Computed values

Formula	Space group	Functional	Formation energy [eV per atom]
monoclinic Hf5NbN6	No. 12	DFT (r2SCAN)	-1.78
monoclinic Pb7BeTi8O24	No. 6	B3LYP	-2.60
cubic Cs2RbSbCl6	No. 225	r2SCAN+rVV10	-1.84
cubic AgCr2Te4	No. 227	DFT (r2SCAN)	-0.38
triclinic Ga27As26N	No. 1	hybrid DFT (HSE06)	-0.42
hexagonal V3AlC2	No. 194	DFT (r2SCAN)	-0.61
trigonal Sc9Mg3O2	No. 164	DFT (r2SCAN)	-0.92
triclinic LiCr(PO4)F	No. 2	r2SCAN+U	-2.67